Calculated properties

At the HSE06 on r2SCAN+rVV10 geometries level, the polar Pca2₁ phase of ZrO2 with 3.12 cat.% Ca and 3.12 cat.% W (stress-free, single Zr30CaWO64 special quasirandom structure, collective polarization reversal through the nonpolar tetragonal intermediate) (remark: not checked against measurements) shows a ferroelectric switching barrier of 32.3 meV per formula unit. At the r2SCAN+rVV10//rev-vdW-DF2 level, the reaction Rh(C2H4)2(Cp)* + H* → Rh(C2H4)2* + CpH* on Rh(211) precovered with 11.2 H per nm² (1.78 nm² of surface per periodic cell) (remark: the same calculation in rev-vdW-DF2 missed its lab check on clean surfaces' barriers; an adsorbate's ring lies on the surface, and has nearly left its metal; an adsorbed state may be short-lived; only an estimate, as no saddle converged; the slab's lower magnetic state isn't used) shows a reaction barrier referenced to the separately adsorbed reactants of 0.71 eV. At the DFT-HSE06 level, Ge on Al's site next to Zn on Al's site in wurtzite AlN (space group P63mc) (charge +1, spin 1/2, about C1 symmetry, nucleus: Ge with 4 N at 1.83 to 1.88 Å, part of the defect, 3.76 Å from the atom with the most spin) shows an e²qQ/h of ⁷³Ge of 13.4 MHz, an asymmetry of the EFG tensor of 0.84 and an atomic spin population (Voronoi partitioning) of -0.001 electrons. According to LAK on r2SCAN geometries, a Zn atom (bonded to 4 O at 1.93 to 2.03 Å) in Ga-Zn-O in the amorphous phase (Ga:Zn at. ratio 5:1) (melt-quench model no. 7, without defects) (remark: such values missed their lab check; a learned potential made the glass) has a C_Q (e²qQ/h) of ⁶⁷Zn of 13.1 MHz. At the r2SCAN+rVV10 level, Cl-covered Au(111) at a coverage of 4.6 Cl atoms/nm², starting from the clean surface (simulation cell with a 0.87 nm² cross-section parallel to the surface) (remark: from a provisional projection) shows a pre-modification mean ICOHP of the Au-Au back bonds that survive, at surface Au that becomes bonded to 1 added Cl of -0.68 eV and a bond-averaged ICOHP for intact back bonds from surface Au with 1 added Cl to neighboring Au, after modification of -0.67 eV. According to r2SCAN+rVV10, the non-polar Pbcn phase of HfO2 with 6.25% of the cations replaced by Ti (coherent with the (001) plane of the polar phase at 0% biaxial strain, in its own most stable orientation, one SQS supercell (Hf30Ti2O64)) has a mean Bader net atomic charge on titanium of 2.38 e, a mean Bader net atomic charge on hafnium of 2.74 e and a mean Bader net atomic charge on oxygen of -1.36 e. At the DLPNO-CCSD(T)/CBS//B3LYP-D4 plus ωB97M-V/SMD solvation level, F⁻ attack on a Si(OSiH3)F2-OSiH3 cluster representing SiO2 with Si–O bond rupture in aqueous medium (2 additional explicit water molecules, 1 M etchant, associative pathway, not the lowest path found) (remark: this method missed its lab check; rough, as a constrained structure stands in for a saddle) shows a Gibbs free energy barrier at 25 °C (largest rise from the reactants or any preceding minimum) of 76.9 kJ mol⁻¹. According to r2SCAN ΔSCF on r2SCAN+rVV10 geometries, a C atom (in C9H21O3Ti; bonded to H, O and 2 C; one of 3 alike) of the adsorbed product of the step O-H* + Ti(OiPr)4 → O-Ti(OiPr)3* + iPrOH on hydroxylated α-Al2O3(0001) surface with 15.3 bridging OH groups per nm² (at a coverage of 0.73/nm²) (remark: not checked against measurements; the product may have lower forms) has an initial-state part of the C 1s shift (relative to C bonded to H, O and 2 C in gaseous Ti(OiPr)4) of -0.64 eV. According to optB88-vdW//rev-vdW-DF2, the reaction Ni(CO)* → Ni* + CO* on Al-terminated Ni2Al3(10-11) (remark: this method puts whole depositions too far uphill) has a reaction energy at infinite separation of the adsorbed species of 0.42 eV. At the PBEsol ΔSCF on r2SCAN+rVV10 geometries level, a surface O atom (bonded to 2 Hf, and to O of the adsorbate; level with the adsorbate-free surface's top heavy atom) beside adsorbed atomic O on fluorinated monoclinic HfO2(001), with 7.6 bridging F per nm² (coverage 0.95 per nm²) (remark: its lab check passed, but had no case like this; one of several forms of this termination; the surface is metastable, as it has a lower form; less sure, as electrons probably drifted into a level that the hole pulls down) shows an EB(O 1s) (adsorbate-free surface E_vac = 0, calibrated to one experimental line) of 538.37 eV and an O 1s core-level shift with respect to the substrate line of 1.86 eV. At the CCSD(T)//ωB97X-D3(BJ) level, gaseous Ag(MeCp) (name: (methylcyclopentadienyl)silver) (remark: not checked against measurements) shows a first vertical ionization energy of 7.40 eV, an adiabatic ionization potential of 7.03 eV, a vertical electron affinity of 1.13 eV, an adiabatic electron affinity (EA_a) of 1.27 eV and a vertical detachment energy of the anion of 1.52 eV. At the DFT-HSE06 level, the polar Pca2₁ phase of ZrO2 with 6.25 cat.% Sr and 12.5 cat.% Nb (σ = 0, Zr26Nb4Sr2O64 SQS (one configuration), monodomain, direction 1 = longest axis, direction 3 = +P defined from the fluorite structure) (remark: not checked against measurements) shows an elastic constant C11 of 233 GPa, an elastic constant C22 of 352 GPa, an elastic constant C33 of 365 GPa, an elastic constant C23 of 116 GPa, an elastic constant C13 of 62 GPa and an elastic constant C12 of 85 GPa.